Calculated properties

crystal; symmetry; system; theory; result
Mo4SeTe7; P3m1; +1.5% biaxial strain in the (0001) plane, other dimensions held; r²SCAN; harmonic mean of the directional hole effective masses 1.232 m0
NbTa2K3O9; P4/mmm, #123; -; GGA-PBEsol; formation energy per atom -2.68 eV per atom